Simulation summary

TiTaC2 in Pmmn, +2.4% uniaxial strain along [100]
functional: r²SCAN
density of states within about 0.2 eV of the Fermi energy: 0.286 states/eV per atom
ΔE vs. the undeformed cell: 9.997 meV per atom
longitudinal stress in uniaxial tension (+) or compression (−): 12.15 GPa

Os in P63/mmc
functional: revTPSS
density of states within about 0.2 eV of the Fermi energy: 0.573 states/eV per atom
average electron speed at the Fermi level: 7.987 10⁵ m/s

trigonal HfZrCN in P3m1
functional: GGA-PBE
density of states within about 0.2 eV of the Fermi energy: 0.447 states/eV per atom
average electron speed at the Fermi level: 3.918 10⁵ m/s
ħω_p (directional average): 4.005 eV
intraband plasma frequency ωp (E ∥ ab): 3.328 eV
unscreened plasma frequency along c: 5.097 eV
direction-averaged ρλ: 14.17 10⁻¹⁶ Ω m²

tetragonal barium niobium zirconium oxide Ba2NbZrO6 in P4/mmm
functional: GGA-PBEsol
density of states within about 0.2 eV of the Fermi energy: 0.217 states/eV per atom